HfTa2O6F2 [Cm] (gap: HSE06, wavelength: 589, thickness: 500) was studied in an independent-particle absorption spectrum (r2SCAN, shifted to HSE06's gap), where its Abbe number equals 35.5. Mg2CoO3 [Immm] (gap: HSE06, wavelength: 400, thickness: 500) was studied in an independent-particle absorption spectrum (r2SCAN+U, shifted to HSE06's gap), where its Abbe number equals 42.4. α-ferric oxyhydroxide (gap: HSE06, wavelength: 589, thickness: 500) was studied in an independent-particle absorption spectrum (r2SCAN, shifted to HSE06's gap), where its Abbe number equals 14.2. Within an independent-particle absorption spectrum (r2SCAN, shifted to HSE06's gap), boron trioxide [Fdd2, No. 43] (gap: HSE06, wavelength: 589, thickness: 500) is found to have a Abbe number of 71.6. Rb2NaMoF6 [Fm-3m] (gap: HSE06, wavelength: 589, thickness: 500) was studied in an independent-particle absorption spectrum (r2SCAN, shifted to HSE06's gap), where its Abbe number equals 85.0. Within an independent-particle absorption spectrum (r2SCAN+rVV10, shifted to G0W0's gap), rubidium peroxide [Immm, No. 71] (gap: G0W0, wavelength: 589, thickness: 500) is found to have a Abbe number of 50.3. Within an independent-particle absorption spectrum (r2SCAN, shifted to HSE06's gap), calcium carbonate [P3221, No. 154] (gap: HSE06, wavelength: 589, thickness: 500) is found to have a Abbe number of 66.9. Within an independent-particle absorption spectrum (r2SCAN+U, shifted to HSE06's gap), MnTi(BO3)2 [R-3, No. 148] (gap: HSE06, wavelength: 589, thickness: 500) is found to have a Abbe number of 14.7. Bi2GeTeO8 [P-1] (gap: HSE06, wavelength: 589, thickness: 500) was studied in an independent-particle absorption spectrum (r2SCAN, shifted to HSE06's gap), where its Abbe number equals 28.0. MnUF6 [Fm-3m] (gap: HSE06, wavelength: 589, thickness: 500) was studied in an independent-particle absorption spectrum (r2SCAN+U, shifted to HSE06's gap), where its Abbe number equals 45.5. Within an independent-particle absorption spectrum (r2SCAN+rVV10, shifted to HSE06's gap), K2LiTlCl6 [Fm-3m] (gap: HSE06, wavelength: 589, thickness: 500) is found to have a Abbe number of 19.1. Within an independent-particle absorption spectrum (r2SCAN+U, shifted to HSE06's gap), Al3CrO6 [R3, No. 146] (gap: HSE06, wavelength: 589, thickness: 500) is found to have a Abbe number of 56.3.